First-principles data

We ran r2SCAN on r2SCAN+rVV10 geometries on a C atom (bonded to 3 H and C; one of 8 alike) of intact adsorbed Ti(OiPr)4 on pristine (010) facet of Pnma NiSi (smallest lattice constant b) (areal coverage of 0.44 per square nanometer) (remark: the thin slab distorts; the surface is metastable, as it has a lower form; partly dissociated, with a bond stretched by over 18%) and found that its C Bader charge (ground state) is 0.17 e, its Bader charge of C with the core hole (hole charge included) is -1.11 e, its Bader electrons gained by the adsorbate upon core-hole creation (overestimates the charge transfer) is 0.40 and its initial-state C 1s CLS range over like atoms (max − min) is 0.61 eV.
When a C atom (bonded to 2 H, O and C) of intact adsorbed EtOH on clean β-Ga2O3(010) surface (areal coverage of 0.73 per square nanometer) is calculated with r2SCAN on r2SCAN+rVV10 geometries (remark: the surface is metastable, as it has a lower form), the C Bader charge (ground state) is 0.52 e, the Bader charge of C with the core hole (hole charge included) is -0.58 e and the Bader electrons gained by the adsorbate upon core-hole creation (overestimates the charge transfer) is 0.15.
When a C atom (in C6H14N; bonded to 3 H and C; one of 4 alike) of the adsorbed product of the step SiH3(NiPr2) → SiH3* + NiPr2* on clean (100) surface of TiN (areal coverage of 0.86 per square nanometer) is calculated with r2SCAN on r2SCAN+rVV10 geometries (remark: the product may have lower forms), the C Bader charge (ground state) is 0.03 e and the initial-state C 1s CLS range over like atoms (max − min) is 0.41 eV.
We ran r2SCAN on r2SCAN+rVV10 geometries on a C atom (bonded to N and 3 C; one of 2 alike) of intact adsorbed Mo(NtBu)2(NMe2)2 on clean Mo(110) (areal coverage of 0.65 per square nanometer) (remark: at best metastable, as a reacted form is lower) and found that its C Bader charge (ground state) is 0.42 e, its Bader charge of C with the core hole (hole charge included) is -0.66 e and its Bader electrons gained by the adsorbate upon core-hole creation (overestimates the charge transfer) is 0.67.
We ran r2SCAN on r2SCAN+rVV10 geometries on a C atom (bonded to 3 H and C) of intact adsorbed RuCpEt(CO)2 on hydroxylated monoclinic HfO2(-111), with 2.3 terminal OH and 2.3 bridging OH per nm² (coverage 0.76 per nm²) and found that its C Bader charge (ground state) is 0.01 e, its Bader charge of C with the core hole (hole charge included) is -1.09 e and its Bader electrons gained by the adsorbate upon core-hole creation (overestimates the charge transfer) is 0.09.
When a C atom (bonded to H and 2 C, and to 2 W of the surface) of intact adsorbed tricarbonyl(1,3-cyclohexadiene)ruthenium on clean W(110) (areal coverage of 0.88 per square nanometer) is calculated with r2SCAN on r2SCAN+rVV10 geometries (remark: partly dissociated, with a bond stretched by over 18%), the C Bader charge (ground state) is -0.33 e, the Bader charge of C with the core hole (hole charge included) is -1.22 e and the Bader electrons gained by the adsorbate upon core-hole creation (overestimates the charge transfer) is 0.83.
When the C-W pair (C_O–W_In) in cubic In2O3 (charge +1, on the In site with 6 O at 2.13 to 2.23 Å, atom: C with 1 W at 1.82 Å and 3 In at 2.27 to 2.35 Å, part of the defect) is calculated with r²SCAN, the net Bader charge on C in the ground state is -1.31 e.
We ran r2SCAN on r2SCAN+rVV10 geometries on a C atom (bonded to O and Co, and to 3 Ir of the surface) of intact adsorbed Co(CO)3(NO) on Ir(111), with a quarter layer of O in fcc hollows (2×2) (coverage 0.98 per nm²) (remark: partly dissociated, with a bond stretched by over 18%; at best metastable, as a reacted form is lower) and found that its C Bader charge (ground state) is 0.60 e, its Bader charge of C with the core hole (hole charge included) is -0.12 e and its Bader electrons gained by the adsorbate upon core-hole creation (overestimates the charge transfer) is 1.12.
We ran r2SCAN on r2SCAN+rVV10 geometries on a C atom (in C4H11N2Sb; bonded to 3 H and N; C-N 1.47 Å; one of 2 alike) of the adsorbed product of the step O-Sb(NMe2)2* + H → O-Sb(NMe2)(NMeCH2)* + H2 (earlier: Sb(NMe2)3 binds at O-H and loses NMe2 as HNMe2) on low-cristobalite SiO2 (101) facet terminated by single silanols at 4.9/nm² (areal coverage of 0.61 per square nanometer) (remark: the product may have lower forms; less sure, as electrons probably drifted into a level that the hole pulls down) and found that its Bader charge of C with the core hole (hole charge included) is -0.77 e and its Bader electrons gained by the adsorbate upon core-hole creation (overestimates the charge transfer) is 0.08.
We ran r2SCAN on r2SCAN+rVV10 geometries on a C atom (bonded to 3 F and C; one of 2 alike) of intact adsorbed hexafluoroacetylacetone (enol) on clean h-La2O3(0001) surface (areal coverage of 0.83 per square nanometer) (remark: a little less sure, as it converged slowly) and found that its Bader charge of C with the core hole (hole charge included) is 0.89 e and its Bader electrons gained by the adsorbate upon core-hole creation (overestimates the charge transfer) is 0.19.
We ran r²SCAN on a defect pair of Al at the Si position and vanadium at the Si position in 4H-SiC (space group P6_3mc) (4H polytype, charge 0, on the Si site with 4 C at 1.89 to 1.90 Å and the Si site with 4 C at 1.88 to 1.89 Å, atom: C with 1 V at 1.88 Å, 2 Si at 1.88 Å and 1 Al at 2.03 Å, 1.9 Å from the defect) and found that its net Bader charge on C in the ground state is -2.29 e and its Bader charge difference Δq of C (defective minus pristine crystal) is 0.44 e.
We ran r2SCAN on r2SCAN+rVV10 geometries on a C atom (in C8H13Pt; bonded to 3 H and C) of the adsorbed product of the step Pt(MeCp)Me3 → Pt(MeCp)Me2* + Me* on clean Cu(111) (areal coverage of 1.14 per square nanometer) (remark: the product may have lower forms) and found that its C Bader charge (ground state) is 0.03 e.